DFT results

the reaction IrCl3* + Si* → IrCl2* + SiCl* on Ir(111) | harmonic transition-state theory on rev-vdW-DF2 (remark: this method missed its lab check on barriers; the barrier may be too low, as DFT didn't follow the whole path; a lower minimum lies just before the saddle) | log10 of the forward rate coefficient in s⁻¹ per surface site at 200 °C, for unit coverages of the reactants: 12.0 | log10 of the forward rate coefficient in s⁻¹ per surface site at 300 °C, for unit coverages of the reactants: 12.1 | log10 of the forward rate coefficient in s⁻¹ per surface site at 400 °C, for unit coverages of the reactants: 12.1
reaction Ru(CH3C(O)CHC(CH2)O)(acac)(CO)2* → Ru(acac)(CO)2* + CH3C(O)CHC(CH2)O* on Ru(10-15), acac: acetylacetonate | harmonic transition-state theory on optB88-vdW//rev-vdW-DF2 (remark: the same calculation in rev-vdW-DF2 missed its lab check on barriers; the barrier may be far too high, as the path may not begin at the reactant's lowest pose) | log10 k_fwd (s⁻¹) at 200 °C: 8.3 | log10 k_fwd (s⁻¹) at 300 °C: 9.1 | log10 k_fwd (s⁻¹) at 400 °C: 9.7 | log₁₀(k_−1/s⁻¹), reverse step, per site with θ = 1 for each reacting adsorbate, T = 300 °C: -1.4
CH3OH* → CH2OH* + H* on Rh(111) already carrying 9.9 × 10¹⁴ CO/cm², 1.01 nm² cell | harmonic transition-state theory on optB88-vdW//rev-vdW-DF2 (remark: the same calculation in rev-vdW-DF2 missed its lab check on clean surfaces' barriers; the barrier may be too high, as the path starts above the reactants' lowest state) | log10 k_fwd (s⁻¹) at 200 °C: 4.2 | log10 k_fwd (s⁻¹) at 300 °C: 5.8 | log10 k_fwd (s⁻¹) at 400 °C: 6.9 | log₁₀(k_−1/s⁻¹), reverse step, per site with θ = 1 for each reacting adsorbate, T = 300 °C: 10.4
the reaction BH3* → BH2* + H* on Mo(110) precovered with 2.9 (CH3)3CN per nm², 1.75 nm² cell | harmonic transition-state theory on rev-vdW-DF2 (remark: this method missed its lab check on clean surfaces' barriers; the barrier may be too high, as the path starts above the reactants' lowest state) | log10 k_fwd (s⁻¹) at 200 °C: 9.8 | log10 k_fwd (s⁻¹) at 300 °C: 10.5 | log10 k_fwd (s⁻¹) at 400 °C: 11.0 | log₁₀(k_−1/s⁻¹), reverse step, per site with θ = 1 for each reacting adsorbate, T = 300 °C: 7.0
SiHN(C(CH3)(NCH3))(CH3)* → SiN(C(CH3)(NCH3))(CH3)* + H* on the Ni(111) surface | harmonic transition-state theory on optB88-vdW//rev-vdW-DF2 (remark: the same calculation in rev-vdW-DF2 missed its lab check on barriers) | log10 k_fwd (s⁻¹) at 200 °C: 8.1 | log10 k_fwd (s⁻¹) at 300 °C: 8.9 | log10 k_fwd (s⁻¹) at 400 °C: 9.4 | log₁₀(k_−1/s⁻¹), reverse step, per site with θ = 1 for each reacting adsorbate, T = 300 °C: 5.8
reaction Me-amd* → CH3CNCH3* + CH3N* on Si-terminated IrSi(011) (axes b < a < c), Me-amd: N,N'-dimethylacetamidinate | harmonic transition-state theory on r²SCAN+rVV10//rev-vdW-DF2 (remark: the same calculation in rev-vdW-DF2 missed its lab check on barriers) | log10 k_fwd (s⁻¹) at 200 °C: 5.0 | log10 k_fwd (s⁻¹) at 300 °C: 6.4 | log10 k_fwd (s⁻¹) at 400 °C: 7.3 | log₁₀(k_−1/s⁻¹), reverse step, per site with θ = 1 for each reacting adsorbate, T = 300 °C: 9.7
the reaction SiCl4* → SiCl3* + Cl* on Si/Ti-terminated C54-TiSi2(131) (axes a < b < c) | harmonic transition-state theory on r²SCAN+rVV10//rev-vdW-DF2 (remark: the same calculation in rev-vdW-DF2 missed its lab check on barriers) | log10 k_fwd (s⁻¹) at 200 °C: 10.4 | log10 k_fwd (s⁻¹) at 300 °C: 10.9 | log10 k_fwd (s⁻¹) at 400 °C: 11.2 | log₁₀(k_−1/s⁻¹), reverse step, per site with θ = 1 for each reacting adsorbate, T = 300 °C: -10.7 | log10 of the reactive sticking probability at 300 °C: 0.0
dissociation of adsorbed SiFI into SiF* and I* on Si-terminated t-MoSi2(112) (tetragonal) | harmonic transition-state theory on r²SCAN+rVV10//rev-vdW-DF2 (remark: the same calculation in rev-vdW-DF2 missed its lab check on barriers) | log10 k_fwd (s⁻¹) at 200 °C: 11.3 | log10 k_fwd (s⁻¹) at 300 °C: 11.5 | log10 k_fwd (s⁻¹) at 400 °C: 11.6
the reaction CH3O* → CH3* + O* on Al/Ir-terminated IrAl(110) | harmonic transition-state theory on rev-vdW-DF2 (remark: this method missed its lab check on barriers) | log10 k_fwd (s⁻¹) at 200 °C: -2.1 | log10 k_fwd (s⁻¹) at 300 °C: 0.6 | log10 k_fwd (s⁻¹) at 400 °C: 2.6 | log₁₀(k_−1/s⁻¹), reverse step, per site with θ = 1 for each reacting adsorbate, T = 300 °C: -3.0
the reaction CH3OH* → CH2OH* + H* on Si-terminated NbSi2(10-12) | harmonic transition-state theory on rev-vdW-DF2 (remark: this method missed its lab check on barriers) | log10 k_fwd (s⁻¹) at 200 °C: 0.7 | log10 k_fwd (s⁻¹) at 300 °C: 2.7 | log10 k_fwd (s⁻¹) at 400 °C: 4.2 | log₁₀(k_−1/s⁻¹), reverse step, per site with θ = 1 for each reacting adsorbate, T = 300 °C: -0.2 | log10 of the reactive sticking probability at 300 °C: -8.6
the reaction Pt(acac)2* → Pt(CH3C(O)CHC(CH2)O)(acac)* + H* on Si-terminated PtSi(011) (axes b < a < c), acac: acetylacetonate | harmonic transition-state theory on r²SCAN+rVV10//rev-vdW-DF2 (remark: the same calculation in rev-vdW-DF2 missed its lab check on barriers) | log10 k_fwd (s⁻¹) at 200 °C: 2.8 | log10 k_fwd (s⁻¹) at 300 °C: 4.2 | log10 k_fwd (s⁻¹) at 400 °C: 5.2 | log₁₀(k_−1/s⁻¹), reverse step, per site with θ = 1 for each reacting adsorbate, T = 300 °C: -22.1 | log10 of the reactive sticking probability at 300 °C: 0.0
CH3NC(CH3)NC* fragmentation step giving CH3CNCH3* + CN* on a RhAl(110) slab with an Al/Rh mixed termination | harmonic transition-state theory on rev-vdW-DF2 (remark: this method missed its lab check on barriers) | log10 k_fwd (s⁻¹) at 200 °C: 4.3 | log10 k_fwd (s⁻¹) at 300 °C: 5.7 | log10 k_fwd (s⁻¹) at 400 °C: 6.6